Computed values

GGA-PBEsol gives the band of the rock of NH2 bonded to Si (one mode per cell) at the reacting site after the step N-H* + SiMe2(NMe2)2 → N-SiMe(NMe2)2* + CH4 on β-Si3N4(0001) (NH2: 6.0 nm⁻², NH: 6.0 nm⁻²) (supercell cross-section 1.5 nm²) (remark: such values missed their lab check in r2SCAN+rVV10; the product may have lower forms) a harmonic wavenumber of 905 1/cm.
r2SCAN+rVV10 predicts that the band of the antisymmetric Mo-Cl stretch of Cl bonded to Mo (one mode per cell) at the reacting site before the step O-MoCl4* + H2O → O-MoCl3(OH)* + HCl (earlier: MoCl5 binds at O-H and loses Cl as HCl) on (101)-oriented alpha-cristobalite SiO2 with 4.9 Q3 Si-OH surface sites per nm² (supercell cross-section 1.6 nm²) (remark: such values missed their lab check in r2SCAN+rVV10; less sure, as it couples to atoms that were held) has a harmonic wavenumber of 430 1/cm and a harmonic wavenumber after deuteration (H → D) of 435 1/cm.
RPBE at r2SCAN's lattice predicts that the Fe–S complex (FeGa–SN) in hexagonal gallium nitride (charge +1, C3v symmetry, local vibrational mode: the 2nd highest of 2, 2-fold degenerate, in a phonon gap) (remark: its lab check passed, but had no case like this) has a harmonic wavenumber of 391 1/cm.
PBEsol at r2SCAN's lattice gives the Sc–H complex (Sc_Si–H_i) in 4H-silicon carbide (4H polytype, charge -2, Cs symmetry, local vibrational mode: the 2nd highest of 3) a harmonic wavenumber for a supercell of 96 lattice sites with single-k-point sampling of 1301 1/cm.
ωB97X-D3(BJ) predicts that gaseous LaBr2 (name: lanthanum dibromide) has a harmonic wave number ν̃ of vibration 1 of 3 in order of increasing energy of 42 1/cm, a harmonic wave number ν̃ of vibration 2 of 3 in order of increasing energy of 236 1/cm and a harmonic wave number ν̃ of vibration 3 of 3 in order of increasing energy of 260 1/cm.
rev-vdW-DF2 gives the band of the Si-N stretch of NH bonded to Hf and Si (one mode per cell) at the reacting site after the step N-H* + HfCl4 → N-HfCl3* + HCl on NH2/H-terminated Si(100)-(2×1) (one of each per dimer, all NH2 on the same side of the dimer row) (supercell cross-section 1.2 nm²) (remark: the product may have lower forms) a harmonic wavenumber of 805 1/cm.
HSE06 at r2SCAN's lattice predicts that the Ca–H complex (Ca_Al–H_i) in corundum (alumina) (charge +1, C1 symmetry, local vibrational mode: the 2nd highest of 3, a bend or wag of H across its bond to O) has a harmonic wavenumber of 1383 1/cm.
ωB97X-D3(BJ) gives gaseous Sc(SH)⁻ (doublet, anion of: (sulfanyl)scandium) a harmonic wave number ν̃ of vibration 1 of 3 in order of increasing energy of 285 1/cm, a harmonic wave number ν̃ of vibration 2 of 3 in order of increasing energy of 420 1/cm and a harmonic wave number ν̃ of vibration 3 of 3 in order of increasing energy of 2693 1/cm.
ωB97X-D3(BJ) gives gaseous GeOBr2⁻ (doublet, anion of: dibromooxogermanium) a harmonic wave number ν̃ of vibration 1 of 6 in order of increasing energy of 79 1/cm, a harmonic wave number ν̃ of vibration 2 of 6 in order of increasing energy of 157 1/cm, a harmonic wave number ν̃ of vibration 3 of 6 in order of increasing energy of 167 1/cm, a harmonic wave number ν̃ of vibration 4 of 6 in order of increasing energy of 242 1/cm, a harmonic wave number ν̃ of vibration 5 of 6 in order of increasing energy of 250 1/cm and a harmonic wave number ν̃ of vibration 6 of 6 in order of increasing energy of 876 1/cm.
r2SCAN+rVV10 predicts that the band of the bend of OH bonded to two Hf (the 3rd highest in wavenumber of 3 such; 3 modes per cell) at the reacting site before the step O-H* + HfCl4 → O-HfCl3* + HCl on hydroxylated (001) face of monoclinic-phase HfO2 with bridge-bonded OH at an areal density of 7.6 nm⁻² (supercell cross-section 1.1 nm²) (remark: such values missed their lab check in r2SCAN+rVV10; less sure, as it couples to atoms that were held) has an intensity-weighted harmonic frequency ΣI_iω_i/ΣI_i of 630 1/cm.
ωB97X-D3(BJ) gives gaseous InBr2 (name: indium dibromide) a harmonic wave number ν̃ of vibration 1 of 3 in order of increasing energy of 60 1/cm, a harmonic wave number ν̃ of vibration 2 of 3 in order of increasing energy of 231 1/cm and a harmonic wave number ν̃ of vibration 3 of 3 in order of increasing energy of 272 1/cm.
ωB97X-D3(BJ) gives gaseous PO2F⁺ (doublet, cation of: fluorodioxophosphorus) a harmonic wave number ν̃ of vibration 1 of 6 in order of increasing energy of 278 1/cm, a harmonic wave number ν̃ of vibration 2 of 6 in order of increasing energy of 373 1/cm, a harmonic wave number ν̃ of vibration 3 of 6 in order of increasing energy of 380 1/cm, a harmonic wave number ν̃ of vibration 4 of 6 in order of increasing energy of 890 1/cm, a harmonic wave number ν̃ of vibration 5 of 6 in order of increasing energy of 1099 1/cm and a harmonic wave number ν̃ of vibration 6 of 6 in order of increasing energy of 1449 1/cm.
r2SCAN+rVV10 predicts that the band of the rock of CH3 bonded to N (the 3rd highest in wavenumber of 3 such; 2 modes per cell) at the reacting site before the step NMe2* + H* → HNMe2 (earlier: HNMe2 dissociates at a bond to H) on clean Ru(0001) (supercell cross-section 1.0 nm²) (remark: such values missed their lab check in r2SCAN+rVV10) has an intensity-weighted harmonic frequency ΣI_iω_i/ΣI_i of 1049 1/cm and a harmonic wavenumber after deuteration (H → D) of 816 1/cm.
ωB97X-D3(BJ) predicts that gaseous MgI(OH)⁻ (doublet, anion of: hydroxoiodomagnesium) has a harmonic wave number ν̃ of vibration 1 of 6 in order of increasing energy of 104 1/cm, a harmonic wave number ν̃ of vibration 2 of 6 in order of increasing energy of 239 1/cm, a harmonic wave number ν̃ of vibration 3 of 6 in order of increasing energy of 288 1/cm, a harmonic wave number ν̃ of vibration 4 of 6 in order of increasing energy of 488 1/cm, a harmonic wave number ν̃ of vibration 5 of 6 in order of increasing energy of 625 1/cm and a harmonic wave number ν̃ of vibration 6 of 6 in order of increasing energy of 3922 1/cm.
rev-vdW-DF2 gives the band of the Si-H stretch of SiH bonded to two Ge and Si (one mode per cell) at the reacting site after the step GeH4(g) → GeH3* + H* (at the two atoms of one dimer (bare Si and bare Si)) on clean Si0.25Ge0.75(001)-2×1 (supercell cross-section 2.5 nm²) (remark: the product may have lower forms) a harmonic wavenumber of 2065 1/cm.
RPBE at r2SCAN's lattice predicts that the vacancy–H complex (V_O–H_i) in sinoite (disilicon dinitride oxide) (charge -1, C1 symmetry, local vibrational mode: the highest of 2, mainly a stretch of Si-H) has a harmonic wavenumber of 1875 1/cm.
RPBE at r2SCAN's lattice gives the H interstitial (H_i) in cubic indium phosphide (F-43m) (charge +1, C3v symmetry, local vibrational mode: the 2nd highest of 4 found about its light atoms, a bend or wag of H across its bond to P, 2-fold degenerate) (remark: further local modes may be missing) a harmonic wavenumber for a supercell of 64 lattice sites with single-k-point sampling of 425 1/cm.
r²SCAN predicts that the P–H complex (P_Ge–H_i) in diamond-cubic germanium (at the measured lattice, charge 0, C3v symmetry, local vibrational mode: the 4th highest of 4) (remark: the structure may be metastable in r2SCAN) has a harmonic wavenumber of 302 1/cm.
ωB97X-D3(BJ) predicts that gaseous SnOBr (name: bromooxotin) has a harmonic wave number ν̃ of vibration 1 of 3 in order of increasing energy of 114 1/cm, a harmonic wave number ν̃ of vibration 2 of 3 in order of increasing energy of 261 1/cm and a harmonic wave number ν̃ of vibration 3 of 3 in order of increasing energy of 578 1/cm.
RPBE at r2SCAN's lattice predicts that the C–N complex (CO–NO) in beta-gallium oxide (C2/m) (charge +3, at a 3-fold site of O, C1 symmetry, local vibrational mode: the highest of 2, shared by the defect's C and N) (remark: its lab check passed, but had no case like this; the structure may be metastable in r2SCAN) has a harmonic wavenumber of 1454 1/cm.
HSE06 at r2SCAN's lattice predicts that the C–Si complex (CO–SiZr) in monoclinic zirconia (P21/c) (charge +4, at a 3-fold site of O, C1 symmetry, local vibrational mode: the 3rd highest of 3) (remark: its lab check passed, but had no case like this) has a harmonic wavenumber of 878 1/cm.
ωB97X-D3(BJ) gives gaseous MoS3⁺ (doublet, rearranged, cation of: molybdenum trisulfide) a harmonic wave number ν̃ of vibration 1 of 6 in order of increasing energy of 130 1/cm, a harmonic wave number ν̃ of vibration 2 of 6 in order of increasing energy of 137 1/cm, a harmonic wave number ν̃ of vibration 3 of 6 in order of increasing energy of 261 1/cm, a harmonic wave number ν̃ of vibration 4 of 6 in order of increasing energy of 382 1/cm, a harmonic wave number ν̃ of vibration 5 of 6 in order of increasing energy of 619 1/cm and a harmonic wave number ν̃ of vibration 6 of 6 in order of increasing energy of 633 1/cm.
GGA-PBEsol predicts that the band of the Ge-H stretch of GeH bonded to Ge and two Si (one mode per cell) at the reacting site before the step Si-H* + MoO2Cl2 → Si-MoO2Cl* + HCl on Si0.5Ge0.5(100)-(2×1), with one H on each dimer atom (1.2 nm² cell) (remark: one random arrangement of the alloy) has a harmonic wavenumber of 2005 1/cm.